Computed values

Compound	Space group	experimental value	Theory	Bulk modulus B_0 [GPa]
AgBiSe2	P3m1	-	r2SCAN+rVV10	58
BeGdSi	P-6m2	-	DFT-r2SCAN	93
Sn2Rh2La	P4/nmm	-	DFT-r2SCAN	119
half-Heusler NiMnSb	-	-	DFT-r2SCAN	111
BiPtCe	P6_3mc	-	DFT-r2SCAN	80
ZnAgBa3P3	P2_1/m	-	r2SCAN+rVV10	48
In2TeS2	Cmc21	-	r2SCAN+rVV10	25
ordered Hg0.5Cd0.5B2O4	P-4	-	DFT-r2SCAN	192
Ti3ZnSb2	P-4m2	-	DFT-r2SCAN	111
In3HgPt2Y3	P-62m	-	DFT-r2SCAN	95
TiAl2MgN4	P-3m1	-	DFT-r2SCAN	206
MgNiO2	P4/mmm	-	DFT-r2SCAN	192
V3O2N2H	P-6m2	-	DFT-PBE	250
ZnCu2Th2Ge	Pmn2_1	-	DFT-r2SCAN	100
HgCuI3	C222_1	-	r2SCAN+rVV10	21
SrN6	Fddd	bulk modulus = 26 GPa	r2SCAN+rVV10	46